{"compound": "TiN(111) covered by 2/3 ML O + 1/3 ML OH, both on the N sites that continue the bulk lattice", "system": "C atom (in C2H5Zn; bonded to 2 H, C and Zn) of the adsorbed product of the step O-H* + ZnEt2 → O-ZnEt* + C2H6, areal coverage of 1.08 per square nanometer", "method": "r2SCAN on r2SCAN+rVV10 geometries", "remark": "an idealized termination; the product may have lower forms; the hole is probably overscreened in this small cell", "Bader charge of C with the core hole (hole charge included) [e]": -1.12, "adsorbate Bader electron gain in the core-hole state (overstates charge transfer)": 0.44}
{"compound": "4H-SiC", "space_group": "P63mc", "system": "F on C's site next to Ge on Si's site, 4H polytype, charge +3, on the C site with 4 Si at 1.88 to 1.90 Å and the Si site with 4 C at 1.89 to 1.90 Å, atom: C with 3 Si at 1.88 to 1.93 Å and 1 Ge at 1.89 Å, 1.9 Å from the defect", "method": "DFT (r2SCAN)", "QTAIM atomic charge of C in the ground state [e]": -2.37, "defect-induced change in the Bader charge on carbon [e]": 0.40}
{"compound": "bare Cu(100) surface", "system": "C atom (bonded to 2 H, C and S) of intact adsorbed EtSH, areal coverage of 0.99 per square nanometer", "method": "r2SCAN on r2SCAN+rVV10 geometries", "Q_Bader of C (ground state) [e]": -0.06, "Bader charge of C with the core hole (hole charge included) [e]": -1.05, "adsorbate Bader electron gain in the core-hole state (overstates charge transfer)": 0.68}
{"compound": "pristine monoclinic ZrO2(-111)", "system": "C atom (bonded to 3 H and C; one of 4 alike) of intact adsorbed Si(OEt)4, areal coverage of 0.75 per square nanometer", "method": "r2SCAN on r2SCAN+rVV10 geometries", "Q_Bader of C (ground state) [e]": 0.05, "Bader charge of C with the core hole (hole charge included) [e]": -1.08, "adsorbate Bader electron gain in the core-hole state (overstates charge transfer)": 0.11, "max–min spread in initial-state C 1s chemical shifts among like atoms [eV]": 0.14}
{"compound": "(-111) face of monoclinic-phase HfO2 hydroxylated to 2.3 terminal and 2.3 bridging OH nm⁻² with 2.3 coadsorbed H2O nm⁻²", "system": "C atom (bonded to 3 H and C; one of 2 alike) of intact adsorbed iPrOH, areal coverage of 0.76 per square nanometer", "method": "r2SCAN on r2SCAN+rVV10 geometries", "Q_Bader of C (ground state) [e]": 0.01, "Bader charge of C with the core hole (hole charge included) [e]": -1.10, "adsorbate Bader electron gain in the core-hole state (overstates charge transfer)": 0.09}
{"compound": "bare Co(0001) surface", "system": "C atom (in C5H5Co; bonded to H, 2 C and Co; one of 5 alike) of the adsorbed product of the step Co(C5H5)(CO)* → Co(C5H5)* + CO* (earlier: CoCp(CO)2 dissociates at its bond to CO), areal coverage of 1.19 per square nanometer", "method": "r2SCAN on r2SCAN+rVV10 geometries", "remark": "the product may have lower forms", "Q_Bader of C (ground state) [e]": -0.15, "Bader charge of C with the core hole (hole charge included) [e]": -1.26, "adsorbate Bader electron gain in the core-hole state (overstates charge transfer)": 0.80}